DFT results

Task: estimate the r2SCAN+rVV10 result for BaAu2SnSe4 [No. 20].
Answer: ΔEf -0.83 eV per atom